Computed values

Task: estimate the r2SCAN+D3(BJ)-ATM result for S substituting for Se (3-fold site) in a sheet of HfSe3 (1 in 48) (remark: doubtful: it includes the strain energy of another functional's geometry).
Answer: substitution energy -0.33 eV